DFT results

At the r2SCAN+D3(BJ) level, Sn₃Se₄Te₂ [P3̄m1] (+0.8% [112̄0] uniaxial strain) shows a wavenumber of the lowest-lying optical phonon at the Brillouin zone centre (negative if imaginary) of 17.01 cm-1.